formula	space group	functional	valence-band separation Ev1 − Ev2 [eV]
Ag4ZnF6	P4/mnc, no. 128	r2SCAN meta-GGA	0.00
C12H14O3	P-1, no. 2	r2SCAN+rVV10	0.02